Calculated properties

With HSE06, we obtain for Ge on Al's site next to Si on Al's site in wurtzite AlN (P63mc) (charge -1, spin 1/2, about Cs symmetry, nucleus: Al with 4 N at 1.87 to 1.92 Å, 2.86 Å from the atom with the most spin, mean of 2 alike) (remark: this charge is never the stable one; the isotropic part lacks core polarization) a smallest-magnitude principal value of the ²⁷Al hyperfine tensor of -0.30 MHz, an intermediate-magnitude principal value of the ²⁷Al hyperfine tensor of -9.66 MHz and a principal ²⁷Al hyperfine coupling of largest magnitude of -9.97 MHz.